First-principles data

Task: estimate the PBEsol ΔSCF on r2SCAN+rVV10 geometries result for a surface Y atom (bonded to 5 O, and to F of the adsorbate; 1.2 Å below the adsorbate-free surface's top heavy atom) beside reacted hexafluoroacetylacetone (enol) (split into C5HF6O2 (on Y) and H (on O)) on pristine bixbyite-type Y2O3(111) (surface coverage 0.52 nm⁻²) (remark: its lab check passed, but had no case like this; its calibration, in a metal, may not carry over; other products may be lower; less sure for a transition metal in a compound).
Answer: Y 3d5/2 core ionization energy (relative to the vacuum level of the surface with no adsorbate, calibrated using one experimental peak) 160.88 eV